Calculated properties

When unstrained Ni3Fe (Cu3Au type, Pm-3m) is measured, the saturation moment per atom is 1.2 μB (0 K, ordered state).
Q: What does DFT-PBEsol give for Ni3Fe (R-3m) (+2% uniaxial strain along [11-20], other dimensions held)?
A: The net moment is 1.1 μB/atom.

Q: What does DFT-r2SCAN give for Cd5S2SeTe2 (#160)?
A: The hole mass (harmonic mean over directions) is 0.236 m_e.